With DFT-r2SCAN, we obtain for NiAs-type chromium(II) telluride in P6_3/mmc, No. 194 a maximum atomic magnetic moment μ_max of 3.86 μ_B, a Js of 0.98 T, an absolute spin polarisation at the Fermi level of 100 % and an energy change from FM to the most stable non-FM ordering of 87.9 meV per magnetic atom. Measurements on CrTe (P63/mmc) find an ordered moment of 2.45 μB (NiAs type, for Cr) and a saturation magnetisation of 0.302 T (298 K).
With r2SCAN+U, we obtain for orthorhombic Cs2MnTeO6 in Imm2, No. 44 a maximum atomic magnetic moment μ_max of 2.54 μ_B, a Js of 0.00 T and an energy change from FM to the most stable non-FM ordering of -106 meV per magnetic atom.
Calculations on cementite (triiron carbide) in Pnma, No. 62 with DFT-r2SCAN yield a maximum atomic magnetic moment μ_max of 2.45 μ_B, a Js of 2.12 T, an absolute spin polarisation at the Fermi level of 46 % and an energy change from FM to the most stable non-FM ordering of 130 meV per magnetic atom. In the lab, it shows a saturation magnetisation of 1.495 T.
Calculations on tetragonal KCuMnS2 in I-4m2, No. 119 with DFT-r2SCAN yield a maximum atomic magnetic moment μ_max of 3.95 μ_B, a Js of 0.00 T and an energy change from FM to the most stable non-FM ordering of -163 meV per magnetic atom.